- rhombohedral MgTl<sub>2</sub>GeCl<sub>6</sub> [R-3]: r²SCAN+rVV10 calculated SOC-corrected minimum direct gap 3.72 eV
- Al3S3I [Pnma]: r²SCAN+rVV10 calculated SOC-corrected minimum direct gap 2.08 eV
- RbSb3Se5 [P21/c]: r²SCAN+rVV10 calculated SOC-corrected minimum direct gap 1.41 eV
- orthorhombic NbO<sub>2</sub>I [Pnma]: r²SCAN+rVV10 calculated SOC-corrected minimum direct gap 1.31 eV